We ran r2SCAN on ordered Cs0.8Rb0.2F (I4/m, No. 87) and found that its electric field gradient Vzz at Cs is 2.60 ×10²¹ V/m², its ηQ(Cs) is 0.34, its magnitude of the Cs quadrupole coupling constant is 0.216 MHz, its highest Cs NQR frequency is 0.046 MHz, its electric field gradient Vzz at Rb is 2.49 ×10²¹ V/m² and its ηQ(Rb) is 0.00.
When Ca8Pt2Ag (Cm, No. 8) is calculated with r2SCAN, the electric field gradient Vzz at Ag is -5.60 ×10²¹ V/m² and the ηQ(Ag) is 0.87.
When Mn2C (Pbcn, No. 60) is calculated with r2SCAN, the electric field gradient Vzz at Mn is -3.59 ×10²¹ V/m², the ηQ(Mn) is 0.39, the magnitude of the Mn quadrupole coupling constant is 28.6 MHz, the highest Mn NQR frequency is 8.34 MHz, the electric field gradient Vzz at C is -0.33 ×10²¹ V/m² and the ηQ(C) is 0.62.
We ran r2SCAN on Ce6TiSi2S14 (P3, No. 143) and found that its electric field gradient Vzz at Ti is 5.02 ×10²¹ V/m², its ηQ(Ti) is 0.00, its magnitude of the Ti quadrupole coupling constant is 30.0 MHz and its highest Ti NQR frequency is 6.42 MHz.
We ran r2SCAN on Ba2Mg3GaSn4 (P-4m2, No. 115) and found that its electric field gradient Vzz at Ba is 2.32 ×10²¹ V/m², its ηQ(Ba) is 0.72, its magnitude of the Ba quadrupole coupling constant is 13.2 MHz, its highest Ba NQR frequency is 7.16 MHz, its electric field gradient Vzz at Ga is -3.08 ×10²¹ V/m² and its ηQ(Ga) is 0.00.
We ran r2SCAN on Nb3Co8Zn (R3m) and found that its electric field gradient Vzz at Zn is 0.10 ×10²¹ V/m², its ηQ(Zn) is 0.00, its magnitude of the Zn quadrupole coupling constant is 0.303 MHz and its highest Zn NQR frequency is 0.091 MHz.
We ran r2SCAN on GaAl5 (P-3m1, No. 164) and found that its electric field gradient Vzz at Ga is -3.46 ×10²¹ V/m², its ηQ(Ga) is 0.00, its magnitude of the Ga quadrupole coupling constant is 14.3 MHz and its highest Ga NQR frequency is 7.16 MHz.
We ran r2SCAN on Ra2LaPaO6 (C2/m, No. 12) and found that its electric field gradient Vzz at Ra is -15.6 ×10²¹ V/m², its ηQ(Ra) is 0.70, its electric field gradient Vzz at La is -4.64 ×10²¹ V/m², its ηQ(La) is 0.52, its magnitude of the La quadrupole coupling constant is 23.1 MHz and its highest La NQR frequency is 4.81 MHz.
We ran r²SCAN+rVV10 on C15H8OCl4 (P1, No. 1) and found that its electric field gradient Vzz at O is -17.1 ×10²¹ V/m², its ηQ(O) is 0.17, its magnitude of the O quadrupole coupling constant is 10.6 MHz and its highest O NQR frequency is 3.16 MHz.
When Zr2ZnP (P21/m, No. 11) is calculated with r2SCAN, the electric field gradient Vzz at Zn is -4.39 ×10²¹ V/m², the ηQ(Zn) is 0.91, the magnitude of the Zn quadrupole coupling constant is 12.9 MHz, the highest Zn NQR frequency is 3.47 MHz, the electric field gradient Vzz at P is 2.04 ×10²¹ V/m² and the ηQ(P) is 0.69.
When CuV3O8 (Cm) is calculated with r2SCAN, the electric field gradient Vzz at Cu is 2.52 ×10²¹ V/m², the ηQ(Cu) is 0.32, the magnitude of the Cu quadrupole coupling constant is 13.4 MHz and the highest Cu NQR frequency is 6.81 MHz.
When AgSbO(SeO3)2 (Cmcm, No. 63) is calculated with r²SCAN+rVV10, the electric field gradient Vzz at Se is -39.2 ×10²¹ V/m² and the ηQ(Se) is 0.41.